DFT results

HSE06 run on intermetallic Hf2TaNi (1 1 0) surface (space group P4/mmm, No. 123), film 6.6 angstroms in thickness finished: DOS near EF (about ±0.2 eV) = 0.647 states/eV per atom
PBEsol run on CsKZn2As2 (cesium potassium zinc arsenide) (space group P-3m1, No. 164), (11-20) facet, film 10.5 angstroms in thickness finished: specific surface energy = 0.44 J/m^2
HSE06 run on Ba2Ag4InSn3 (space group P-4m2) finished: DOS near EF (about ±0.4 eV) = 0.436 states/eV per atom
AM05 run on Zn2SnGeN4 (space group Pc) (remark: doubtful: it includes the strain energy of another functional's geometry) finished: formation energy from the elements = -0.22 eV/atom